Formula & Case & Theory & Remark & Total electron-impact ionization cross section at 100 eV [Å²] & Total electron-impact ionization cross section at 200 eV [Å²] & Total electron-impact ionization cross section at 500 eV [Å²] & Total electron-impact ionization cross section at 1000 eV [Å²] \\
\hline
gaseous AlHBr2 & name: dibromohydridoaluminium & binary-encounter-Bethe (BEB) theory on G0W0 levels//ωB97X-D3(BJ) & not checked against measurements & 10.7 & 7.90 & 4.36 & 2.57 \\
gaseous WO2(OH)2 & name: dihydroxodioxotungsten & binary-encounter-Bethe (BEB) theory on G0W0 levels//ωB97X-D3(BJ) & not checked against measurements & 11.3 & 9.75 & 6.12 & 3.81 \\
gaseous MoO2Cl2(NMe3) & name: dichlorodioxo(trimethylamine)molybdenum & binary-encounter-Bethe (BEB) theory on G0W0 levels//ωB97X-D3(BJ) & not checked against measurements & 24.9 & 20.1 & 11.9 & 7.26 \\
gaseous InH3(AsH3) & name: (arsine)trihydridoindium & binary-encounter-Bethe (BEB) theory on G0W0 levels//ωB97X-D3(BJ) & not checked against measurements & 10.5 & 8.14 & 4.78 & 2.91 \\
gaseous PH2(CF3) & name: (trifluoromethyl)phosphine & binary-encounter-Bethe (BEB) theory on G0W0 levels//ωB97X-D3(BJ) & not checked against measurements & 8.80 & 7.62 & 4.83 & 3.02 \\
gaseous RuO3F & name: fluorotrioxoruthenium & binary-encounter-Bethe (BEB) theory on G0W0 levels//ωB97X-D3(BJ) & not checked against measurements & 9.86 & 8.79 & 5.68 & 3.58 \\
gaseous YBr3 & name: yttrium tribromide & binary-encounter-Bethe (BEB) theory on G0W0 levels//ωB97X-D3(BJ) & not checked against measurements & 16.0 & 11.9 & 6.67 & 3.96 \\
gaseous NiCl(NH2) & name: amidochloronickel & binary-encounter-Bethe (BEB) theory on G0W0 levels//ωB97X-D3(BJ) & not checked against measurements & 9.37 & 8.07 & 5.19 & 3.29 \\
gaseous PdO(OH) & name: hydroxooxopalladium & binary-encounter-Bethe (BEB) theory on G0W0 levels//ωB97X-D3(BJ) & not checked against measurements & 9.36 & 8.04 & 5.07 & 3.16 \\
gaseous CS2 & name: carbon disulfide & binary-encounter-Bethe (BEB) theory on G0W0 levels//ωB97X-D3(BJ) & not checked against measurements & 8.44 & 6.37 & 3.59 & 2.14 \\
gaseous BCl & name: boron monochloride & binary-encounter-Bethe (BEB) theory on G0W0 levels//ωB97X-D3(BJ) & not checked against measurements & 4.96 & 3.79 & 2.16 & 1.29 \\
gaseous Sn(SiCl3)Cl3 & name: trichloro(trichlorosilyl)tin & binary-encounter-Bethe (BEB) theory on G0W0 levels//ωB97X-D3(BJ) & not checked against measurements & 24.5 & 18.7 & 10.6 & 6.30 \\
gaseous BH3(PMe3) & name: trihydrido(trimethylphosphine)boron & binary-encounter-Bethe (BEB) theory on G0W0 levels//ωB97X-D3(BJ) & not checked against measurements & 15.8 & 12.1 & 6.90 & 4.14 \\
gaseous SbF4 & name: antimony tetrafluoride & binary-encounter-Bethe (BEB) theory on G0W0 levels//ωB97X-D3(BJ) & not checked against measurements & 8.03 & 7.29 & 4.78 & 3.03 \\
gaseous CH2=CMeCOOMe & name: methyl methacrylate & binary-encounter-Bethe (BEB) theory on G0W0 levels//ωB97X-D3(BJ) & not checked against measurements & 15.4 & 12.6 & 7.55 & 4.62 \\
gaseous AsH2(OH) & name: hydroxyarsine & binary-encounter-Bethe (BEB) theory on G0W0 levels//ωB97X-D3(BJ) & not checked against measurements & 6.43 & 5.05 & 2.94 & 1.78 \\
gaseous Si(OH)3(OMe) & name: trihydroxy(methoxy)silane & binary-encounter-Bethe (BEB) theory on G0W0 levels//ωB97X-D3(BJ) & not checked against measurements & 13.0 & 11.0 & 6.74 & 4.16 \\
gaseous PtCl2 & name: platinum dichloride & binary-encounter-Bethe (BEB) theory on G0W0 levels//ωB97X-D3(BJ) & not checked against measurements & 12.4 & 9.82 & 5.77 & 3.50 \\
gaseous IrO2H & name: hydridodioxoiridium & binary-encounter-Bethe (BEB) theory on G0W0 levels//ωB97X-D3(BJ) & not checked against measurements & 8.50 & 7.22 & 4.49 & 2.79 \\
gaseous CrO2F & name: fluorodioxochromium & binary-encounter-Bethe (BEB) theory on G0W0 levels//ωB97X-D3(BJ) & not checked against measurements & 7.33 & 6.66 & 4.39 & 2.79 \\
gaseous SiMe3(OAc) & name: (acetato)trimethylsilane & binary-encounter-Bethe (BEB) theory on G0W0 levels//ωB97X-D3(BJ) & not checked against measurements & 20.0 & 16.1 & 9.50 & 5.77 \\
gaseous AlOI & name: iodooxoaluminium & binary-encounter-Bethe (BEB) theory on G0W0 levels//ωB97X-D3(BJ) & not checked against measurements & 9.25 & 7.04 & 4.01 & 2.40 \\
gaseous Si(CF3)Cl & name: chloro(trifluoromethyl)silicon & binary-encounter-Bethe (BEB) theory on G0W0 levels//ωB97X-D3(BJ) & not checked against measurements & 11.1 & 9.36 & 5.81 & 3.61 \\
gaseous NbCl5(NCMe) & name: (acetonitrile)pentachloroniobium & binary-encounter-Bethe (BEB) theory on G0W0 levels//ωB97X-D3(BJ) & not checked against measurements & 27.9 & 21.7 & 12.5 & 7.50 \\